Computed values

| compound | case | functional | ¹H A-tensor principal component of least magnitude [MHz] | intermediate-magnitude principal value of the ¹H hyperfine tensor [MHz] | largest-magnitude eigenvalue of A(¹H) [MHz] |
|---|---|---|---|---|---|
| 4H-silicon carbide | H–B complex (H_{i}–B_{Si}), 4H polytype, charge -1, spin 1/2, on the hexagonal site of Si, about C3v symmetry, nucleus: H with 1 C at 1.09 Å, part of the defect, 1.71 Å from the atom with the most spin | DFT-HSE06 | 7.72 | -24.4 | -24.4 |